Computed values

We ran r²SCAN on cubic Fe2IrSi (space group F-43m) and found that its unscreened Drude plasma energy is 5.06 eV, its lowest plasmon energy is 9.77 eV, its solar absorptance αs (opaque) is 44 %, its luminous transmittance T_lum for a 10 nm thin film is 18 % and its mean ε2 over 800–2500 nm (interband only, no Drude term) is 18.

We ran r²SCAN on orthorhombic Ca3Pd3Ge2 (space group Pnma) and found that its cell volume per atom is 21.4 Å³ per atom.

We ran r2SCAN+rVV10 on triclinic K2Sb2Se5 (space group P-1) and found that its ⟨q_Bader⟩(K) is 0.83 e, its ⟨q_Bader⟩(Sb) is 0.93 e and its ⟨q_Bader⟩(Se) is -0.70 e.

When CsPaS3 (space group Pm-3m) is calculated with r2SCAN+rVV10, the average QTAIM atomic volume of Cs is 35.1 Å^3, the average QTAIM atomic volume of Pa is 18.7 Å^3 and the average QTAIM atomic volume of S is 30.8 Å^3.

When monoclinic ZnSnF4 (space group C2/c) is calculated with r²SCAN, the theoretical density is 4.20 g/cm3.

We ran r2SCAN+rVV10 on triclinic In2SnSe5 (space group P1) and found that its number of electrons in occupied 4p states per Se atom is 4.5 and its VBM-referenced center of mass of the occupied Se 4p partial DOS is -2.13 eV.

When tetragonal Sc2PdPt9 (space group P4/mmm) is calculated with r²SCAN, the imaginary part of the dielectric constant due to interband transitions at 3 eV is 17 and the imaginary part of the dielectric constant due to interband transitions at 5 eV is 8.2.

We ran r2SCAN+U on monoclinic Ni5O6 (space group C2/m) and found that its density of states effective mass for electrons is 1.2 m₀, its effective density of states in the conduction band at 300 K is 3.3e+19 per cm³, its E(next same-spin CB) − E(lowest CB) is 1.87 eV, its energy of the opposite-spin conduction band minimum above the CBM is 0.07 eV, its valence-band hole effective mass is 1.8 m₀ and its valence band DOS mass is 2.1 m₀.

We ran r²SCAN on rhombohedral Y3Ag3TeS8 (space group R-3m) and found that its single-crystal elastic constant C11 is 119 GPa, its single-crystal elastic constant C12 is 45.3 GPa, its single-crystal elastic constant C13 is 40.1 GPa, its single-crystal elastic constant C33 is 69.5 GPa, its single-crystal elastic constant C44 is 6.5 GPa and its single-crystal elastic constant C14 is 1.8 GPa.

We ran r2SCAN+rVV10 on tin-119 Mössbauer spectra of monoclinic Pb3SnBr6Cl2 (space group C2/m) and found that its Sn isomer shift δ (vs. CaSnO3 or SnO2) is 4.24 mm/s, its quadrupole splitting (QS) at the Sn site is -0.11 mm/s, its principal component of the electric field gradient at the tin site is 1.29 ×10²¹ V/m² and its quadrupole asymmetry parameter for tin is 0.49.

We ran r2SCAN+rVV10 shifted to the HSE06 gap on C18H14F4I2N4 (space group C2/m) and found that its refractive index n for 589 nm light polarised at 36° to the c axis is 1.58, its refractive index at 589 nm for light polarized at 25° to a is 1.96 and its refractive index for 589 nm light polarised parallel to the b-axis is 2.09.

When monoclinic Sc6As3TeSe2 (space group C2/m) is calculated with r²SCAN, the minimum Sc–As interatomic distance is 2.64 Å, the minimum Sc–Se interatomic distance is 2.80 Å and the minimum Sc–Te interatomic distance is 2.91 Å.